First-principles data

When the reaction CH2OH* → CHOH* + H* on Si-terminated C54-TiSi2(111) is calculated with RPBE//rev-vdW-DF2 (remark: not checked against measurements), the surface reaction energy ΔE, each adsorbate in its own cell is 0.63 eV.

We ran r2SCAN+rVV10 on a slab model of the tetragonal ZrO₂ (110) surface (P42/nmc, free-standing, 6 cation layers) (hkl in the 3.6 × 3.6 × 5.2 Å cell setting, O → 2 Cl substitution at a coverage of 1 per 26 Å² on each surface) (remark: not checked against measurements; it may have no barrier to the lower form; only metastable) and found that its ECN of cation layer 1 from the higher-vacuum-level face is 6.2, its ECN of cation layer 2 from the higher-vacuum-level face is 6.8, its ECN of cation layer 3 from the higher-vacuum-level face is 6.6, its ECN of cation layer 4 from the higher-vacuum-level face is 6.6, its ECN of cation layer 5 from the higher-vacuum-level face is 6.5 and its ECN of cation layer 6 from the higher-vacuum-level face is 6.3.

When an interface-adjacent O vacancy in the SiO₂/4H-SiC(11̄00) heterostructure (4.6 Å deep in the a-SiO₂ layer measured from interface 2, bonded to 2 Si) is calculated with HISS (remark: one site in one model; the same calculation in HSE06 missed its lab check), the spacing of the (q/q−1) and (q+1/q) charge transition levels, U_eff = ε(q/q−1) − ε(q+1/q), at q = 0 is 1.24 eV and the spacing of the (q/q−1) and (q+1/q) charge transition levels, U_eff = ε(q/q−1) − ε(q+1/q), at q = -1 is 0.54 eV.

When the reaction CH3C(CH)OH* → CH3C(CH)O* + H* on Ru(10-15) is calculated with RPBE//rev-vdW-DF2, the E_a from the adsorbed reactant is 0.61 eV.

When a regular As-As bond with added F near the interface of Al2O3 on As-terminated In0.5Ga0.5As(001) (top interface Al₂O₃/In₀.₅Ga₀.₅As(001) with As termination, no. 1, 1.2 Å on the In₀.₅Ga₀.₅As side) is calculated with r²SCAN (remark: one site in one model; the passivant doesn't stay bonded at the defect; includes a wider rearrangement of the stack; not checked against measurements), the binding energy with respect to atomic F (positive = exothermic binding), q = +1 → +1 is 4.56 eV, the binding energy with respect to atomic F (positive = exothermic binding), q = 0 → 0 is 5.10 eV, the energy gain upon attaching an isolated fluorine atom with the electron chemical potential at the VBM of In₀.₅Ga₀.₅As is 5.37 eV, the binding energy relative to an isolated F atom with the Fermi level at midgap of In₀.₅Ga₀.₅As (positive = bound) is 5.46 eV and the binding energy with respect to free atomic fluorine for a Fermi level at the In₀.₅Ga₀.₅As conduction-band edge (positive means favourable) is 5.56 eV.

We ran optB88-vdW//rev-vdW-DF2 on the reaction Si(CH3)(N(C(CH3)(NCH3))(CH3))* → SiN(C(CH3)(NCH3))(CH3)* + CH3* on Ir(111) (remark: not checked against measurements) and found that its surface reaction energy ΔE, each adsorbate in its own cell is 0.70 eV.

We ran GGA-PBEsol on the band of the bend of GeH bonded to three Si (2 modes per cell) at the reacting site after the step Si-H* + MoO2Cl2 → Si-MoO2Cl* + HCl on hydrogen-covered (100) face of Si₀.₅Ge₀.₅ (2×1 phase, one H bound to each dimer atom) (slab model with a cell area of 1.2 nm²) (remark: one random arrangement of the alloy; the product may have lower forms) and found that its intensity-weighted band centre (harmonic) is 536 1/cm.

When substitutional N at the O site in amorphous In₂O₃ (O site, first coordination shell in the undefected structure: 3 In at 2.09, 2.10, 2.17 Å) is calculated with DD-PBE0 (remark: a learned potential made the glass; not checked against measurements, and a related check on crystals missed; one site in one model), the (+/-) thermodynamic transition level below the conduction band edge is 0.62 eV and the (+/-) thermodynamic transition level above the valence band edge is 1.91 eV.

We ran binary-encounter-Bethe (BEB) theory on Hartree-Fock orbitals with an ωB97M-V threshold on gaseous SnMe2(NH2)2 (name: diamidodimethyltin) (remark: not checked against measurements) and found that its electron-impact TICS at 70 eV is 14.9 Å², its electron-impact TICS at 100 eV is 14.4 Å², its electron-impact TICS at 200 eV is 11.3 Å², its electron-impact TICS at 500 eV is 6.54 Å² and its electron-impact TICS at 1000 eV is 3.94 Å².

When ScAg₂In [Fm3̄m, cubic] (r2SCAN-optimized geometry) is calculated with PBEsol + Boltzmann transport with a constant mean free path (remark: not checked against measurements), the Δρ_⊥/ρ_0 (orbital, averaged over three axes, Bλ = 100 T·nm) is 1.3 %, the Δρ_⊥/ρ_0 (orbital, averaged over three axes, Bλ = 1000 T·nm) is 48 %, the orbital Δρ_∥/ρ_0 averaged over three axes at Bℓ = 100 T·nm is 0.73 % and the orbital Δρ_∥/ρ_0 averaged over three axes at Bℓ = 1000 T·nm is 12 %.

When Al(C₂H₅)₃Cl* + RuCl₃* -> Al(C₂H₅)₂Cl* + Ru(C₂H₅)Cl₃* on Al-terminated RuAl (100) is calculated with harmonic transition-state theory on r2SCAN+rVV10//rev-vdW-DF2 (remark: the same calculation in rev-vdW-DF2 missed its lab check on barriers; close to its periodic image, so may depend on the cell's size; the barrier may be far too high, as the path may not begin at the reactant's lowest pose; only an estimate, as no saddle converged), the log10 of the site-normalized backward rate constant in s⁻¹ at unit coverages, 300 °C is -5.9.

When the initial uptake of tricarbonyl(2,3-dimethylbutadiene)ruthenium after the inhibitor butylphosphonic acid (100 Pa; a full layer wherever it stays) on clean Ru(0001) vs. amorphous SiO₂ with 4.1 OH/nm² (P_prec = 10 Pa) is calculated with transition-state theory on r2SCAN+rVV10 (no better than guessing on published processes) (remark: this method missed its lab check on sticking probabilities; first steps on ideal surfaces, not a film's selectivity; one patch of a glass that a learned potential made; the slab has a lower form; this approach missed its lab check on selectivity; uptake on Ru(0001) is rough; uptake on SiO2 may be too high), the log10(R_Ru(0001)/R_SiO₂) for uptake at 150 °C is -60.1 and the log10(R_Ru(0001)/R_SiO₂) for uptake at 250 °C is -48.9.

We ran r²SCAN on a vacancy–S defect pair (v_O–S_O) in beta-gallium oxide (charge +2, on the O site with 4 Ga at 1.87 to 2.07 Å and the O site with 3 Ga at 1.84 to 1.94 Å, atom: S with 4 Ga at 2.23 to 2.85 Å and 4 O at 2.81 to 2.85 Å, part of the defect) and found that its S Bader charge q (ground state) is -0.91 e.

When Hf(N(CH3)2)(NH2) adsorbed on Hf/N-terminated HfN(100) is calculated with optB88-vdW//rev-vdW-DF2 (remark: the same calculation in rev-vdW-DF2 missed its lab check; the program warned about an electronic state), the energy of formation from Hf(s), CH₄(g), NH₃(g) and H₂(g) is -0.87 eV.

We ran scalar-relativistic r2SCAN on the Te–Ta pair (neutral atoms, isolated) (lowest electronic state found, unrestricted calculation) and found that its ⟨S²⟩ at 0.9 Å is 0.75, its ⟨S²⟩ at 1 Å is 0.75, its ⟨S²⟩ at 1.1 Å is 0.75, its ⟨S²⟩ at 1.2 Å is 0.78, its ⟨S²⟩ at 1.3 Å is 0.80 and its ⟨S²⟩ at 1.4 Å is 3.77.

When a missing Si atom in yttrium monosilicide (YSi) [Cmcm, orthorhombic] is calculated with r2SCAN + transition-state theory with r2SCAN vibrations (remark: this method missed its lab check on diffusion in compounds; a lower path may exist; uses lower magnetic states in which it wasn't relaxed), the log10(D_defect,a / cm² s⁻¹) at 300 °C is -36.8.

When Ti-doped polar orthorhombic Hf₀.₅Zr₀.₅O₂ (Pca2₁) with Ti on 9.38% of cation sites (σ = 0, Zr₁₅Hf₁₄Ti₃O₆₄ SQS (one configuration), monodomain, direction 1 = longest axis, direction 3 = +P defined from the fluorite structure) is calculated with r²SCAN (remark: not checked against measurements), the d33 is -2.6 pm/V, the d31 is -11.3 pm/V, the d32 is -2.3 pm/V, the d15 is -9.0 pm/V, the d24 is 7.2 pm/V and the d33,f of a substrate-clamped film along the c axis is -5.28 pm/V.

We ran DD-PBE0 on N occupying the oxygen site in underdense a-InGaZnO₄ (ρ = 5.53 g cm⁻³) (mean across sites, E_F at CBM, reservoirs ½N₂ and ½O₂) (remark: a learned potential made the glass; not checked against measurements, and a related check on crystals missed) and found that its energy of formation for charge state +1 is 6.01 eV and its energy of formation for charge state -1 is 3.36 eV.

When Ni(dmap)2 adsorbed on Ni(111) (dmap: 1-dimethylamino-2-propoxide) is calculated with rev-vdW-DF2 (remark: this method missed its lab check on binding energies), the Gibbs adsorption energy within the harmonic approximation at 200 °C and 10 Pa is -0.91 eV, the Gibbs adsorption energy within the harmonic approximation at 300 °C and 10 Pa is -0.63 eV and the Gibbs adsorption energy within the harmonic approximation at 400 °C and 10 Pa is -0.34 eV.

When interstitial Ni in 4H-SiC [P63mc] (4H polytype, charge +2, spin 1, about C3v symmetry, nucleus: Si with 4 C at 1.85 to 1.94 Å and 1 Ni at 2.56 Å, 2.56 Å from the atom with the most spin, mean of 3 alike) is calculated with r2SCAN on HSE06 geometries, the net spin within the atom's Voronoi cell is 0.004 electrons.

When wurtzite Al0.67Sc0.33N with Mg on 8.33% of the cation sites and Si on 8.33% of the cation sites (stress-free, one quasi-random Al24Sc16Si4Mg4N48 cell) is calculated with r2SCAN+rVV10, the density is 3.363 g/cm³, the effective polar phonon wavenumber perpendicular to c is 602 1/cm and the effective polar phonon frequency along the c axis is 480 1/cm.

When a Zn atom (bonded to 4 O; 3.61 Å from the defect) at an O vacancy (charge +2; the missing O was bonded to 2 In and 2 Zn; nearest metals In at 1.8 Å, Zn at 2.2 Å, Zn at 2.5 Å, In at 2.9 Å and Zn at 3.2 Å) in amorphous In-Zn-O with In:Zn = 1:5 is calculated with LAK on r2SCAN geometries (remark: such values missed their lab check; a learned potential made the glass), the ⁶⁷Zn NQCC (C_Q) is -12.8 MHz.

We ran scalar-relativistic r2SCAN on an isolated pair of neutral Co and Se atoms (lowest electronic state found, head-on collision, by centre-of-mass energy) (remark: not checked against measurements) and found that its r_min(E = 300 eV) is 0.787 Å, its r_min(E = 1000 eV) is 0.563 Å and its r_min(E = 3000 eV) is 0.3926 Å.

When the reaction O-Si(SiCl3)Cl2* + NH3 → O-Si(SiCl3)Cl(NH2)* + HCl (co-reactant's ligand exchange; following O-H* + Si2Cl6 → O-Si(SiCl3)Cl2* + HCl; the grafted Si is bonded to one O of the surface; SiCl3 = trichlorosilyl) on hydroxylated α-cristobalite SiO₂(101) with 4.9 single silanols per nm² (1.63 nm² simulation cell) is calculated with r2SCAN+rVV10 (remark: this method missed its lab check on barriers; the saddle covers only part of the step), the activation energy from the adsorbed state is 0.66 eV, the apparent activation energy (TS relative to the separated reactants) is -0.26 eV, the reverse barrier height with respect to an intermediate is 0.56 eV and the E_a,overall incl. desorption (largest energy increase from any state to a later one) is 1.07 eV.

When an extra tin atom in sp² amorphous BN (charge: +1, configurational average over supercells) is calculated with PBEsol on r2SCAN geometries (remark: not checked against measurements; the glass is a bond-switching model; a lower path may be missing; may be too low, as a lower state was found; charge or spin leaves the guest in some cells), the E_m (10 Å, from lowest-energy site) is 2.96 eV.

We ran B2GP-PLYP-D3(BJ)//ωB97X-D3(BJ) on the reaction NbH₅(g) → NbH₄(g) + H(g) (remark: not checked against measurements) and found that its BDE at 0 K is 2.30 eV.

We ran ωB97X-D3(BJ) on the WO(CH₃)Cl₃···Al(CH₃)₂Cl product complex formed by gas-phase ligand exchange between WOCl₄ and Al(CH₃)₃ (spin multiplicity 1) and found that its entropy with respect to the infinitely separated reactants (298 K, 1 bar) is -175.5 J/(mol K), its Cl–Al bond length (additional bond between the reactants) is 2.33 Å, its Mayer bond order (MBO) of the additional Cl–Al bond linking the reactants is 0.56 and its sum of Hirshfeld charges on the atoms of the first reactant is 0.03 e.

When perovskite LaScO3 ((001) film at +3% biaxial strain, space group P21/m) is calculated with r2SCAN+rVV10 (remark: not checked against measurements), the relative contribution of O orbitals to the VB edge is 0.95, the Sc character of the CBM is 0.60 and the La character of the CBM is 0.35.

We ran r²SCAN on an In atom (bonded to 5 O; 2.56 Å from the defect) at interstitial H (charge +1; as a hydroxyl; nearest metals Zn at 2.4 Å, Zn at 2.5 Å, In at 2.6 Å, Ga at 2.6 Å and In at 2.7 Å) in amorphous In-Ga-Zn oxide (In:Ga:Zn = 1:3:2) (remark: not checked against measurements; a learned potential made the glass; without the cell's charged background, about 0.2 eV higher per unit of positive charge; with the core hole its sign may differ) and found that its In 1s XPS binding energy shift (initial-state approximation) referenced to the mean of all In sites in the defect-free film is 0.28 eV and its In 1s binding energy shift in the initial-state approximation, relative to the same atom without the defect is 0.20 eV.

We ran optB88-vdW//rev-vdW-DF2 on the Mo₂N(001) slab (β phase, Mo/N termination) with Mo(NH₃)(CO)₅ adsorbed (remark: the same calculation in rev-vdW-DF2 missed its lab check) and found that its formation energy with Mo(s), CH₄(g), H₂O(g), NH₃(g) and H₂(g) as reference species is 4.73 eV.

When a Ga atom (neighbours O at 1.81, 1.87 and 1.91 Å; nearest metal Zn at 2.95 Å; 1.91 Å from the defect) with the most spin in its sphere at an O vacancy (charge +1; the missing O was bonded to 1 In, 1 Ga and 1 Zn; nearest metals Ga at 1.9 Å, Zn at 2.4 Å, In at 2.5 Å, Zn at 2.9 Å and In at 3.5 Å) in a-InGaZnO (In:Ga:Zn = 4:2:3) is calculated with HSE06 on r2SCAN geometries (remark: not checked against measurements; a learned potential made the glass; it may ionize in a larger cell; this method's Ga and In couplings were 30 to 70% too small in two measured radicals; the isotropic part lacks core polarization; this form is never the stable one in HSE06), the isotropic hyperfine parameter for ⁶⁹Ga is 2586 MHz, the smallest-magnitude principal component of the ⁶⁹Ga HFC tensor is 2513 MHz, the ⁶⁹Ga hyperfine principal value (intermediate in magnitude) is 2516 MHz and the gallium-69 principal hyperfine parameter A of largest magnitude is 2728 MHz.

We ran HSE06-D3(BJ)//r2SCAN+rVV10 on MoO2Cl2 adsorbed on a full inhibitor layer of (dimethylamino)trimethylsilane (bound by SiMe3(NMe2) + H* → SiC3H9* + C2H7N; 2.7 per nm²) on amorphous Al2O3 with 7.2 OH per nm² (1.11 nm² cell) (remark: not checked against measurements; one patch of a glass that a learned potential made; the slab has a lower form) and found that its energy change on adsorption of the intact molecule (negative if bound) is -0.85 eV.